* Sc₂RuPt (space group P4/mmm, No. 123): DFT (r2SCAN) real part of the dielectric constant at a wavelength of 633 nm -4.0, imaginary relative permittivity (2nk) at 633 nm 12
* CoNi2Zn (space group Pmmm): DFT (r2SCAN) real part of the dielectric constant at a wavelength of 633 nm -13, imaginary relative permittivity (2nk) at 633 nm 19
* MgZr₃N (space group Pm-3m, No. 221): DFT (r2SCAN) real part of the dielectric constant at a wavelength of 633 nm 1.6, imaginary relative permittivity (2nk) at 633 nm 16
* Mg7Rh3 (space group C2/m): DFT (r2SCAN) real part of the dielectric constant at a wavelength of 633 nm -1.1, imaginary relative permittivity (2nk) at 633 nm 15
* MgZrNi₄ (space group F-43m, No. 216): DFT (r2SCAN) real part of the dielectric constant at a wavelength of 633 nm -6.9, imaginary relative permittivity (2nk) at 633 nm 16
* YRhZnSi₂ (space group I-4m2, No. 119): DFT (r2SCAN) real part of the dielectric constant at a wavelength of 633 nm 4.0, imaginary relative permittivity (2nk) at 633 nm 17
* Mg₂Zn₂Al (space group P4/mbm, No. 127): DFT (r2SCAN) real part of the dielectric constant at a wavelength of 633 nm -26, imaginary relative permittivity (2nk) at 633 nm 15
* Zr₆Pd₇Al₁₆ (space group Fm-3m, No. 225): DFT (r2SCAN) real part of the dielectric constant at a wavelength of 633 nm 6.2, imaginary relative permittivity (2nk) at 633 nm 25
* YFe₂Ge₂ (space group I4/mmm, No. 139): DFT (r2SCAN) real part of the dielectric constant at a wavelength of 633 nm -0.93, imaginary relative permittivity (2nk) at 633 nm 16
* GdYAgIn (space group F-43m, No. 216): DFT (r2SCAN) real part of the dielectric constant at a wavelength of 633 nm 1.5, imaginary relative permittivity (2nk) at 633 nm 15
* LaAl₂Ge₂ (space group I4/mmm, No. 139): DFT (r2SCAN) real part of the dielectric constant at a wavelength of 633 nm 9.3, imaginary relative permittivity (2nk) at 633 nm 24
* Cu₅SnAs (space group P4/mmm, No. 123): DFT (r2SCAN) real part of the dielectric constant at a wavelength of 633 nm 0.09, imaginary relative permittivity (2nk) at 633 nm 13
* Rh₃B (space group Imm2, No. 44): DFT (r2SCAN) real part of the dielectric constant at a wavelength of 633 nm -12, imaginary relative permittivity (2nk) at 633 nm 26
* SrPdAu₂Ge (space group Imm2, No. 44): DFT (r2SCAN) real part of the dielectric constant at a wavelength of 633 nm -3.5, imaginary relative permittivity (2nk) at 633 nm 14
* SrAu₁₁Ga (space group C2/m, No. 12): DFT (r2SCAN) real part of the dielectric constant at a wavelength of 633 nm -13, imaginary relative permittivity (2nk) at 633 nm 12
* Pt3Zn (space group I4/mmm): DFT (r2SCAN) real part of the dielectric constant at a wavelength of 633 nm -12, imaginary relative permittivity (2nk) at 633 nm 37
* LaYTeS (space group R3m, No. 160): r2SCAN+rVV10 real part of the dielectric constant at a wavelength of 633 nm -4.5, imaginary relative permittivity (2nk) at 633 nm 6.7
* V₂Mo₃ (space group R-3m, No. 166): DFT (r2SCAN) real part of the dielectric constant at a wavelength of 633 nm -1.9, imaginary relative permittivity (2nk) at 633 nm 30
* HfRh₅In₄ (space group P4/mmm, No. 123): DFT (r2SCAN) real part of the dielectric constant at a wavelength of 633 nm 2.3, imaginary relative permittivity (2nk) at 633 nm 16
* Ag₂Au₃Ge (space group Cmmm, No. 65): DFT (r2SCAN) real part of the dielectric constant at a wavelength of 633 nm -18, imaginary relative permittivity (2nk) at 633 nm 15
* Y₈As₃PTe₃ (space group R-3m, No. 166): r2SCAN+rVV10 real part of the dielectric constant at a wavelength of 633 nm 3.0, imaginary relative permittivity (2nk) at 633 nm 6.0
* La₂IrSn₃ (space group Cm, No. 8): DFT (r2SCAN) real part of the dielectric constant at a wavelength of 633 nm 1.8, imaginary relative permittivity (2nk) at 633 nm 21
* Cu₂AuAl (space group I4/mmm, No. 139): DFT (r2SCAN) real part of the dielectric constant at a wavelength of 633 nm -13, imaginary relative permittivity (2nk) at 633 nm 12
* CaAu₂Ge₂ (space group I4/mmm, No. 139): DFT (r2SCAN) real part of the dielectric constant at a wavelength of 633 nm 4.7, imaginary relative permittivity (2nk) at 633 nm 9.4
* ScCu₂As₂ (space group P-3m1, No. 164): DFT (r2SCAN) real part of the dielectric constant at a wavelength of 633 nm 3.9, imaginary relative permittivity (2nk) at 633 nm 10
* Ca₃Sn₂N₂ (space group I4/mmm, No. 139): DFT (r2SCAN) real part of the dielectric constant at a wavelength of 633 nm 2.7, imaginary relative permittivity (2nk) at 633 nm 3.9
* La₈RhIn₂ (space group C2/m, No. 12): DFT (r2SCAN) real part of the dielectric constant at a wavelength of 633 nm -5.2, imaginary relative permittivity (2nk) at 633 nm 24
* SrCaZn2Bi4 (space group I4mm): r2SCAN+rVV10 real part of the dielectric constant at a wavelength of 633 nm 13, imaginary relative permittivity (2nk) at 633 nm 11
* YPo (space group Fm-3m, No. 225): r2SCAN+rVV10 real part of the dielectric constant at a wavelength of 633 nm -1.2, imaginary relative permittivity (2nk) at 633 nm 3.4
* ordered SrNi₂Sb₁.₅As₀.₅ (space group P-4m2, No. 115): DFT (r2SCAN) real part of the dielectric constant at a wavelength of 633 nm -3.2, imaginary relative permittivity (2nk) at 633 nm 8.9
* BaSr2Au4 (space group Immm): DFT (r2SCAN) real part of the dielectric constant at a wavelength of 633 nm -2.0, imaginary relative permittivity (2nk) at 633 nm 12
* MgPd₆Au₅ (space group Cmmm, No. 65): DFT (r2SCAN) real part of the dielectric constant at a wavelength of 633 nm -9.4, imaginary relative permittivity (2nk) at 633 nm 18